| Compound | Space group | Case | Method | Remark | Result |
|---|---|---|---|---|---|
| La4FeNiO8 | C2/m | - | GGA-PBEsol | - | magnetic moment 0.28 μB per atom |
| rhombohedral scandium indium telluride (ScInTe2) | R3m | point defect v_In (q = 0), 28-atom supercell, referenced to the pure elements | GGA-PBEsol | - | E_form 0.14 eV |
| tetragonal magnesium copper oxide (MgCuO2) | P4/mmm | - | r2SCAN+D3(BJ) | - | calculated band gap 0.00 eV |
| InSe2 | - | neutral Se vacancy (next to 3 In) in a sheet, 24-atom cell | MS0 | doubtful | ionization potential 6.12 eV |
| monoclinic copper bismuth oxide (CuBiO2) | C2/m | (010) slab, 7.2 Å thick film | GGA-PBEsol | - | E_surf 0.28 J/m2 |
| trigonal lanthanum yttrium copper silicide (LaYCu2Si2) | P-3m1 | (11-20) slab, 6.2 Å thick film | r²SCAN | doubtful: the cells may differ in a second way, such as a distortion that only some of them made, so their differences needn't come from the stated change | E_surf 1.60 J/m2 |
| tetragonal magnesium manganese iron oxide (Mg6MnFeO8) | P4/mmm | point defect S_O (next to 6 Mg), sublattice concentration 1/16 | HISS | - | cell spin magnetic moment 2 Bohr magnetons; maximum local spin moment 4.430 Bohr magnetons |
| AuAgIn | - | (001) film, about 9 Å thick, with Sn for the outermost Au | HSEsol | doubtful | electronic DOS in a window of about ±0.2 eV centered on the Fermi energy 0.265 states/eV per atom |